- Sr2Rh12Si7 (space group P-6), compare: mixture: GGA-PBEsol volume in PBEsol 14.82 Å³ per atom, formation energy in PBEsol -0.865 eV per atom